First-principles data

[r²SCAN+rVV10] SiMe3Cl adsorbed on bare α-Al2O3(0001), coverage 0.73 per nm², intact (remark: at best metastable, as a reacted form is lower in r2SCAN+rVV10): closest bonding distance of adsorbate Cl to surface Al = 2.36 Å, maximum change in Si–Cl bond length upon adsorption = 0.088 Å, maximum change in Si–C bond length upon adsorption = -0.017 Å